First-principles data

Mn5Ni2O12 [P-1, No. 2] was studied in DFT-PBE, where its lead of parallel spins over the best other order equals -112 meV per magnetic atom.

Within DFT (r2SCAN), Ni3CoH [Pm-3m, No. 221] is found to have a volume of 9 Å³ per atom.

Within r2SCAN+U, PtMnRb2F6 [I4/mmm, No. 139] is found to have a net moment of 0.0 μB per atom.

Within DFT (r2SCAN), yttrium sesquiselenide [Fddd, No. 70] is found to have a bulk modulus of 44 GPa.

Cr2LiF6 [P1, No. 1] was studied in r2SCAN+U fit to orders, where its magnon bandwidth by the fit to orders equals 20 meV, its Curie-Weiss temperature by the fit to orders equals 63 K and its spin-wave stiffness by the fit to orders equals 14 meV Å².

Within DFT (r2SCAN), FeRbSe2 [C2/c, No. 15] is found to have a density of 4.10 g/cm³, an energy above competing phases of -56 meV/atom and a cohesive energy of 3.57 eV/atom.

Within r2SCAN+D3, (S2OF2)(CF4) [P1] is found to have a density of 2.20 g/cm³.

Within G0W0 from r2SCAN (with r2SCAN's spin-orbit coupling added), Cs2PoBr6 [Fm-3m, No. 225] is found to have a calculated least direct gap by G0W0 with spin-orbit coupling of 3.67 eV and a calculated excess of the least direct gap over the band gap by G0W0 with spin-orbit coupling of 0.27 eV.